First-principles data

PET-OMat-S (machine-learned potential) run on Co2AgAl (11-20) (space group No. 187), 5.3 Å thick layer finished: surface energy per unit area = 1.34 J m-2
DFT (PBEsol) run on LaIrRhSnP (space group P4/nmm), (100) surface, 8.2 Å film finished: surface energy per unit area = 1.17 J m-2